Calculated properties

r2SCAN+rVV10 run on Ca4AsP7 (space group Cm, no. 8) (remark: doubtful: it includes the strain energy of another functional's geometry) finished: energy of mixing ΔE_mix (reference states: CaAs2 and CaP2, both in space group P21/m) = 1.328 meV per atom
AM05 run on Ca4As7P (space group Cm) (remark: doubtful: it includes the strain energy of another functional's geometry) finished: energy of mixing ΔE_mix (reference states: CaAs2 and CaP2, both in space group P21/m) = 5.266 meV per atom